Computed values

* Si(111) whose top-layer Si atoms each carry one H, etch step H2O2(g) → H2O (near the surface, with no covalent bond to it) + O (on its neighbour Si and the site's own Si), with the surface's Si-Si (the named bond) parted (the first reaction of H2O2 near the Si-Si back bond of (*Si)2SiF2; once the site has reacted with 1 HF), 1.15 nm² cell: HSE06-D3(BJ)//r²SCAN+rVV10 with a CCSD(T) cluster correction (remark: r2SCAN+rVV10 missed its lab check on barriers; another bond may react more easily) forward activation barrier starting from the adsorbed reactant 0.74 eV, relative energy of the transition state, with the separated reactants as zero 0.45 eV, backward reaction barrier 5.94 eV, overall energy barrier (largest energy rise from any state to any later state) 0.74 eV
* α-cristobalite SiO2(101) with 4.9 single silanols per nm², etch step (*O)Si(OH)3 + H2O(g) → *OH + Si(OH)4(g) (H2O breaking the last Si-O back bond, with a neighbouring group of the surface as the proton's relay; once the site has reacted with 2 H2O), 1.63 nm² cell: r²SCAN+rVV10 (remark: this method missed its lab check on barriers) E(TS) − E(adsorbed reactants) 1.59 eV, transition-state energy minus the sum of the isolated reactant energies 0.84 eV, E$_{a}$,rev (from adsorbed products) 1.30 eV